According to DFT-HSE06, DyYO2S in P3m1 (remark: 4f levels left out) has a calculated band gap of 4.12 eV.
At the Boltzmann equation in PET-OMat, on a structure that the potential relaxed and DFT didn't level, NiZnO2 in P3m1 (temperature: 300) shows a mean lattice thermal conductivity at 300 K by the Boltzmann equation in a learned potential of 7.46 W/(m K), a lattice thermal conductivity in its best direction at 300 K by the Boltzmann equation in a learned potential of 7.86 W/(m K), a lattice thermal conductivity in its worst direction at 300 K by the Boltzmann equation in a learned potential of 6.66 W/(m K), a ratio of the best direction's lattice thermal conductivity to the worst's at 300 K by the Boltzmann equation in a learned potential of 1.18, a mean lattice thermal conductivity with one isotope of each element at 300 K by the Boltzmann equation in a learned potential of 7.62 W/(m K) and a mean width of the phonons, as a share of their frequency, at 300 K by the Boltzmann equation in a learned potential of 3.00 %.
According to DFT-r2SCAN, the (103) AlBe2CuTe4 surface in I-4 has a surface energy of 0.51 J/m².
According to r2SCAN+rVV10, Al7Sn2GeSiSb7 in P3m1 has a lattice thermal conductivity in its best direction at 300 K by the Boltzmann equation in r2SCAN of 36.43 W/(m K).
According to DFT-r2SCAN, the (111) L12 Fe3Ge surface has a work function of 4.65 eV.
According to DFT-r2SCAN, Zn15Al4O20 in I-4 has a contrast of the reflectance between polarisations at 633 nm of 0 points, a mean ε2 of the transitions between bands from 800 to 2500 nm of 1.7, a mean absorption of a small sphere in water from 700 to 1350 nm of 31.1 μm² per μm³ and a mean absorption of a small sphere in water from 400 to 700 nm of 1.0 μm² per μm³.
At the HSE06+D3 level, carbon dioxide phase I shows a magnetic moment of 0.00 μB per atom.
At the evGW0 level, As10S12O12 in R-3m shows a calculated band gap of 4.29 eV.
At the Boltzmann equation in PET-MAD, on a structure that the potential relaxed and DFT didn't level, Ti2NiPtGe2 in P-4m2 (temperature: 300) shows a share of the lattice thermal conductivity that is tunnelling between modes at 300 K by the Boltzmann equation in a learned potential of 0.57 %, a share of the heat-carrying phonons' scattering that is by four-phonon collisions at 300 K by the Boltzmann equation in a learned potential of 2.8 %, a free path beyond which half of the heat is carried at 300 K by the Boltzmann equation in a learned potential of 81.9 nm, a lattice thermal conductivity along a at 300 K by the Boltzmann equation in a learned potential of 12.74 W/(m K), a lattice thermal conductivity along b at 300 K by the Boltzmann equation in a learned potential of 12.74 W/(m K) and a lattice thermal conductivity along c at 300 K by the Boltzmann equation in a learned potential of 10.37 W/(m K).
According to Boltzmann equation in PET-MAD, on a structure that the potential relaxed and DFT didn't, Ga4GeO8 in C2/m (temperature: 300) has a share of the lattice thermal conductivity that is tunnelling between modes at 300 K by the Boltzmann equation in a learned potential of 2.56 %, a share of the heat-carrying phonons' scattering that is by four-phonon collisions at 300 K by the Boltzmann equation in a learned potential of 4.4 %, a free path beyond which half of the heat is carried at 300 K by the Boltzmann equation in a learned potential of 44.7 nm, a lattice thermal conductivity along a at 300 K by the Boltzmann equation in a learned potential of 9.71 W/(m K), a lattice thermal conductivity along b at 300 K by the Boltzmann equation in a learned potential of 22.11 W/(m K) and a lattice thermal conductivity along c at 300 K by the Boltzmann equation in a learned potential of 11.22 W/(m K).
According to DFT-r2SCAN, NbCaN2 in R-3m has a volume of 12.1 Å³ per atom.
According to Boltzmann equation in r2SCAN, PtZnAg2O4 in P2/c (temperature: 300, grain: 50) has a mean lattice thermal conductivity at 300 K by the Boltzmann equation in r2SCAN of 11.43 W/(m K), a lattice thermal conductivity in its worst direction at 300 K by the Boltzmann equation in r2SCAN of 7.19 W/(m K), a ratio of the best direction's lattice thermal conductivity to the worst's at 300 K by the Boltzmann equation in r2SCAN of 2.37, a mean width of the phonons, as a share of their frequency, at 300 K by the Boltzmann equation in r2SCAN of 1.59 % and a mean lattice thermal conductivity in r2SCAN at 300 K in grains of 50 nm of 5 W/(m K).
At the HSE06 (with r2SCAN's spin-orbit coupling added) level, Ga8In4Zn2Li6Se12S5 in P3m1 (gap: HSE06, wavelength: 589, thickness: 500) shows a calculated band gap with spin-orbit coupling of 1.43 eV and a calculated excess of the least direct gap over the band gap with spin-orbit coupling of 0.00 eV.
According to DFT-r2SCAN, the (010) surface of Sc3SiSe2 in Immm has a work function of 3.04 eV.
At the DFT-r2SCAN level, the (011) GaPt surface in Pnma shows a surface energy of 1.07 J/m².
At the r2SCAN+rVV10 level, Pr3CaTe4 in Pm-3m shows a bulk modulus of 58 GPa.